Calculated properties

Calculations on CaCu₅In (R3̄m) with r2SCAN yield a spectral extent of optical hyperbolicity of 0.00 eV and a mean interband ε″ (800–2500 nm) of 56. With r2SCAN, we obtain for La₂RuRhB₂N₂ (P4̄m2) an imaginary dielectric function ε_2 (interband only) at 3 eV of 12 and an imaginary dielectric function ε_2 (interband only) at 5 eV of 5.8. With r2SCAN, we obtain for Ti₄Pd₄Au (I4/mmm) a reflectance trough wavelength of 670 nm and a reflectivity at the dip of 53 %. Calculations on sodium sulfate (Pnma) with r2SCAN+SOC yield an energy separation of the spin-split valence bands of 0.00 meV, a valence-band spin-splitting coefficient α of 0.00 eV Å, a spin splitting Δ_CB of 0.00 meV and a spin-splitting parameter α of the conduction band of 0.00 eV Å. Calculations on Sc₃Ni₂Zn₃ (P6̄2m) with r2SCAN yield a bulk modulus of 95 GPa. With r2SCAN, we obtain for Na₂(H₂SeO₃)(SeO₄)·H₂O (Cmc2₁) a mean atoms-in-molecules (AIM) charge on Na of 0.90 e, a mean atoms-in-molecules (AIM) charge on H of 0.63 e, a mean atoms-in-molecules (AIM) charge on Se of 2.54 e and a mean atoms-in-molecules (AIM) charge on O of -1.17 e. With r2SCAN+rVV10, we obtain for K₄Y₃PaS₈ (R3̄m) a 3p orbital population per K atom (occupied states) of 6.0, an occupied K 3p band centre relative to E_F of -15.51 eV, a 4d orbital population per Y atom (occupied states) of 1.8, a 6d orbital population per Pa atom (occupied states) of 2.4, a 5f orbital population per Pa atom (occupied states) of 1.9 and an occupied Pa 5f band centre relative to E_F of -1.56 eV. Calculations on C₁₃H₁₄O₂S₂ (P1̄) with r2SCAN+rVV10 yield a ⟨V_Bader⟩(C) of 10.1 Å^3, a ⟨V_Bader⟩(H) of 6.1 Å^3, a ⟨V_Bader⟩(O) of 17.8 Å^3 and a ⟨V_Bader⟩(S) of 24.4 Å^3. With HSE06, we obtain for HgIn₆Te₄ (P1̄) a theoretical VBM–CBM gap of 0.0 eV. Calculations on Ca₃La₃(BO₃)₅ (P6₃mc) with r2SCAN yield a modulus of the lanthanum nuclear quadrupole coupling e²Qq/h of 39.7 MHz and a highest nuclear quadrupole resonance frequency of lanthanum of 8.45 MHz. Calculations on La₅Sn₃Se (P6₃/mcm) with r2SCAN yield a total DOS at the Fermi energy calculated with SOC of 0.47 per eV per atom. With HSE06, we obtain for CdMnS₂ (P3m1) a theoretical E_g^dir of 2.85 eV. Calculations on Cs₂HgO₂ (I4/mmm) with GW (G0W0@r2SCAN) yield a theoretical E_g^dir of 4.38 eV, a quasiparticle weight at the valence band maximum of 0.74, a quasi-particle pole strength at the conduction band bottom of 0.84, a theoretical band gap with SOC of 4.20 eV and a theoretical direct band gap with SOC of 4.31 eV. With r2SCAN+U, we obtain for Cs₂ZnFe₃F₁₂ (C2/m) a magnetic moment per atom of 0.2 μB per atom. With r2SCAN, we obtain for K₂SrNpF₈ (Pmmm) an energy above the convex hull of 32 meV per atom, a crystal binding energy relative to isolated atoms of 5.01 eV per atom, a mass density of 4.58 g/cc and a ΔE_f with SOC of -3.772 eV per atom. With r2SCAN, we obtain for CaLa₂YCo (P4/mmm) a 3d orbital population per Co atom (occupied states) of 7.9 and an occupied Co 3d band centre relative to E_F of -1.88 eV. Calculations on C₆H₆N₂O₂ (P2₁/c) with r2SCAN+rVV10 yield a modulus of the nitrogen nuclear quadrupole coupling e²Qq/h of 2.16 MHz and a highest nuclear quadrupole resonance frequency of nitrogen of 1.89 MHz. Calculations on Cr₂Pt₈P (P4/mmm) with r2SCAN yield a μ_Cr of 3.16 Bohr magnetons and a μ_P of -0.03 Bohr magnetons. Calculations on YHf₃Al₈ (R3m) with r2SCAN yield an imaginary dielectric function ε_2 (interband only) at 0.5 eV of 49, an imaginary dielectric function ε_2 (interband only) at 0.75 eV of 41, an imaginary dielectric function ε_2 (interband only) at 1 eV of 35, an imaginary dielectric function ε_2 (interband only) at 1.25 eV of 32, an imaginary dielectric function ε_2 (interband only) at 1.5 eV of 35 and an imaginary dielectric function ε_2 (interband only) at 2 eV of 34. Calculations on HgZnO₂ (I4̄2d) with r2SCAN yield a volume-normalized absorption cross section of a small nanosphere in water (400–700 nm) of 10 μm²/μm³ and a volume-normalized absorption cross section of a small nanosphere in water (700–1350 nm) of 6.4 μm²/μm³. Calculations on Sc2Mg3Hf2 (Cmmm) with r2SCAN yield a 3d orbital population per Sc atom (occupied states) of 1.9, an occupied Sc 3d band centre relative to E_F of -1.07 eV, a 5d orbital population per Hf atom (occupied states) of 3.3 and an occupied Hf 5d band centre relative to E_F of -1.32 eV. Calculations on Sc₄IrAl₃ (Pmmm) with r2SCAN yield a total DOS at the Fermi energy calculated with SOC of 0.28 per eV per atom and a SOC-corrected cohesive energy of 4.79 eV per atom. Calculations on Tl₂SrP₂O₆ (C2/m) with r2SCAN yield a 2p orbital population per O atom (occupied states) of 5.0 and a barycentre of the filled part of the O 2p band referenced to the valence band edge E_v of -2.87 eV. With r2SCAN shifted to the HSE06 gap, we obtain for BaAl₂Si₃O₄N₄ (Cmc2₁) a long-wavelength refractive index of 1.77, a high-frequency relative permittivity of 3.12, a n at 589 nm of 1.79, a Δn (long-wavelength limit) of 0.034, a birefringence (λ = 589 nm) of 0.035 and a constringence of 52. Calculations on C₇H₁₅NO₄ (P2₁) with r2SCAN+rVV10 yield an effective mass of holes in the b direction of 34 m_0. Calculations on TaNiPt₆ (Fmmm) with r2SCAN yield a maximum integrated spin magnetization within an atomic sphere of 0.74 Bohr magnetons. Calculations on C₂₂H₁₈Cl₂N₂Pd (P1̄) with r2SCAN+rVV10 shifted to the HSE06 gap yield a n (λ = 589 nm, E at 24° to b) of 1.71, a refractive index at 589 nm nearly parallel to a* of 1.97 and a refractive index at 589 nm at 41° to the c axis of 2.12. Calculations on TiTaMnFe (P4mm) with r2SCAN yield a V_zz(Fe) of -1.47 ×10²¹ V/m² and an EFG asymmetry parameter η at the Fe site of 0.00. Calculations on CrFe₂PtN (P4/mmm) with r2SCAN yield a V_zz(Cr) of -6.11 ×10²¹ V/m², an EFG asymmetry parameter η at the Cr site of 0.00, a modulus of the chromium nuclear quadrupole coupling e²Qq/h of 22.2 MHz, a highest nuclear quadrupole resonance frequency of chromium of 11.1 MHz, a V_zz(Fe) of -6.76 ×10²¹ V/m² and an EFG asymmetry parameter η at the Fe site of 0.97. With r2SCAN, we obtain for BaAg2Ga (R-3m) a distance between the nearest silver and gallium atoms of 2.71 Å and a distance between the nearest barium and silver atoms of 3.38 Å. With r2SCAN, we obtain for PdRhO₄ (P2₁/c) an elastic stiffness constant C11 of 359 GPa, an elastic stiffness constant C12 of 179 GPa, an elastic stiffness constant C13 of 153 GPa, an elastic stiffness constant C22 of 258 GPa, an elastic stiffness constant C23 of 154 GPa and an elastic stiffness constant C33 of 398 GPa. Calculations on Y₂RuAl (P4/mmm) with r2SCAN yield an atomic volume of 22 A^3/atom.